formula	space group	case	method	remark	result
clean AlN(0001̄)-(2×2) surface with Al adatoms	-	neutral P atom on N's site, 1.00 nm² cell	r²SCAN+rVV10	-	Bader charge of the P atom (in the top atomic layer (a site that bears an adatom)) -2.27 e; Bader charge of the P atom (in the top atomic layer (a threefold site)) -2.23 e; Bader charge of the P atom (in the third atomic layer) -2.30 e; Bader charge of the P atom (in the fifth atomic layer) -2.36 e
clean AlAs(110)	-	neutral P atom on As's site, 1.36 nm² cell	r²SCAN+rVV10	-	Bader charge of the P atom (in the top atomic layer) -2.06 e; Bader charge of the P atom (in the second atomic layer) -2.22 e; Bader charge of the P atom (in the third atomic layer) -2.21 e; Bader charge of the P atom (in the fourth atomic layer) -2.21 e; Bader charge of the P atom (in the sixth atomic layer) -2.21 e
monoclinic Al₇BN₈	Cm, monoclinic	point defect P_N, an ordered alloy, on the 2a site with 1 B + 3 Al neighbours at a mean 1.83 Å	r²SCAN	may be far off, from a poor partition	Bader charge of the P atom (defect charge +6) 2.03 e; Bader charge of the P atom (defect charge +4) 0.48 e; Bader charge of the P atom (defect charge +2) -1.02 e; Bader charge of the P atom (defect charge 0) -2.08 e